DFT results

Within HSE06@PBE, the (010) orthorhombic K4HfCS6 surface [Imm2] (17.0 Å film) is found to have a theoretical energy gap of 2.72 eV.

the (110) c-BN surface (3.8 Å film) was studied in HSE06@PBE, where its theoretical energy gap equals 1.93 eV. Experimentally, bulk BN (β, F-43m) has a band gap of 6.27 eV (indirect).

A freestanding sheet of orthorhombic Sb2S3 [Pnma] (1 layer) was studied in PBE0@PBE, where its theoretical energy gap equals 2.44 eV. Measurements on bulk Sb2S3 (orthorhombic, Pnma) find a band gap of 1.72 eV (298 K, direct).

Within PBEsol, the (100) orthorhombic Ni2InSb surface [Pmn2_1] (5.7 Å film) is found to have a theoretical energy gap of 0.00 eV.

Within PBE, the (100) surface of AgAl [P2/m] (13.5 Å film) is found to have a theoretical energy gap of 0.00 eV.

Within PBEsol, the (100) surface of MgHg2Te3 [I-4m2] (9.2 Å film) is found to have a theoretical energy gap of 1.07 eV.

Within HSE06@PBE, ferroelectric LiNbO3 [R3c] is found to have a theoretical energy gap of 5.45 eV. Experimentally, it has an optical gap of 3.72 eV (single crystal, undoped).

the (11-20) rhombohedral BeCdSSe surface [R3m] (7.7 Å film) was studied in TPSS, where its theoretical energy gap equals 2.53 eV.

A thin (110)-oriented layer of SiO2 (about 12 Å thick, with Se for the outermost O) was studied in PBE0@PBE, where its theoretical energy gap equals 4.52 eV.

Within LDA, delta-MgB2H8 is found to have a theoretical energy gap of 5.07 eV.

orthorhombic TiVGe2 [Imm2] was studied in PBE, where its theoretical energy gap equals 0.00 eV.

Within PBE, the (0001) hexagonal K3P surface [P6_3/mmc] (5.1 Å film) is found to have a theoretical energy gap of 0.25 eV.

Within PBE0@PBE, the (010) orthorhombic GeSiO4 surface [Cmmm] (6.1 Å film) is found to have a theoretical energy gap of 5.15 eV.

Within PBEsol, the (11-20) rhombohedral MoCoNiSi3 surface [R3m] (7.5 Å film) is found to have a theoretical energy gap of 0.00 eV.

Within WC, monoclinic GaAl2PAs2 [Cm] is found to have a theoretical energy gap of 1.32 eV.

Within PBE0@PBE, the (11-20) ilmenite CdSnO3 surface [R-3] (8.2 Å film) is found to have a theoretical energy gap of 3.30 eV. Measurements on bulk CdSnO3 (ilmenite, R-3) find a band gap of 3.07 eV.

Within revTPSS, a freestanding sheet of monoclinic SnGeBi4Se8 [Cm] (2 layers) is found to have a theoretical energy gap of 0.00 eV.

Within LDA, the (010) orthorhombic TaNbAs2 surface [Imm2] (6.9 Å film) is found to have a theoretical energy gap of 0.00 eV.

Within PBEsol, a freestanding sheet of TaMoTe4 is found to have a theoretical energy gap of 0.00 eV.

the (11-20) CuPt-ordered GaAlAs2 surface (4.0 Å film) was studied in HSE06@PBE, where its theoretical energy gap equals 2.38 eV.

the (001) baddeleyite-type TaNO surface (10.2 Å film) was studied in PBE0@PBE, where its theoretical energy gap equals 3.81 eV. Experiment gives bulk TaNO (P21/c) a band gap of 2.5 eV.

Within PBEsol, the (001) orthorhombic Mg2ZnO3 surface [Immm] (13.5 Å film) is found to have a theoretical energy gap of 1.44 eV.

the (100) tetragonal InGa4 surface [P4/nbm] (8.6 Å film) was studied in PBEsol, where its theoretical energy gap equals 0.00 eV.

Within HSE06, monoclinic BiSbSeTe2 [P2/m] is found to have a theoretical energy gap of 0.55 eV.